formula	symmetry	system	functional	remark	result
Sc$_3$Sb$_2$Te	C2/m	Sn$_\text{Sb}$ defect, 1/10 substitution	PBEsol	-	substitution energy 0.71 eV
Zr$_5$ZnSb$_3$	P6$_3$/mcm	Zn$_\text{Zr}^{0}$ defect (8-fold site), 36 atoms/cell	r2SCAN	-	mean outward shift of the defect site's first shell of neighbours 0.007 Å; largest shift of a host atom 0.104 Å
Ag$_4$Cl$_2$IBr	I$\bar{4}$	-	r2SCAN	-	bulk modulus 33 GPa
KMgSbCl$_6$	P312	Ge$_\text{Sb}$ defect, x_Ge = 16.7%	HSEsol	-	theoretical widest gap near the Fermi level 2.238 eV; theoretical gap between filled and empty levels 1.078 eV; net spin moment of the cell 1 μB; largest spin moment on one atom 0.296 μB
Ag$_2$CuIn$_4$	C2/m	-	PBEsol	-	lowest optical phonon at the zone centre (negative if imaginary) 52.19 cm⁻¹
RuTlF$_6$	R$\bar{3}$m	(11$\bar{2}$0) facet, film 3.8 angstroms in thickness	PBEsol	-	electron affinity 6.43 eV
ScPt$_2$Zn	I$\bar{4}$m2	(100) facet, film 5.7 angstroms in thickness	PBEsol	-	surface energy 1.93 J/m²
YbAuSb	P6$_3$mc	(10$\bar{1}$0) facet, film 8.1 angstroms in thickness	HSE06	doubtful: it includes the strain energy of another functional's geometry	surface energy 0.89 J/m²